Calculations on the reaction SiMe2(C2H4CF3)(NMe2) → SiMe2(C2H4CF3)* + NMe2* (SiMe2(C2H4CF3)(NMe2) = (dimethylamino)dimethyl(3,3,3-trifluoropropyl)silane) on clean W(110) (1.13 nm² slab cell, gas phase at 10 Pa) with transition-state theory on rev-vdW-DF2//r²SCAN+rVV10 (remark: this method missed its lab check on sticking probabilities; a lower path may exist; crowded by its periodic images; with estimated vibrations) yield a log k (base 10, k in s⁻¹) for the surface reaction from the adsorbed state at 250 °C of 6.2.

With transition-state theory on rev-vdW-DF2//r²SCAN+rVV10, we obtain for the reaction O-H* + Hf(NMe2)4 → O-Hf(NMe2)3* + HNMe2 (Hf(NMe2)4 = tetrakis(dimethylamido)hafnium) at a full inhibitor layer of methanesulfonic acid (bound by MeSO3H + OH* → CH3SO3* + H2O; 3.4 per nm²) on a-SiO2 (4.1 OH/nm²) (1.45 nm² slab cell, gas phase at 10 Pa) (remark: not checked against measurements; from a constrained structure, not a true saddle; one patch of a glass that a learned potential made; the slab has a lower form; with estimated vibrations) a log k (base 10, k in s⁻¹) for the surface reaction from the adsorbed state at 250 °C of -4.5.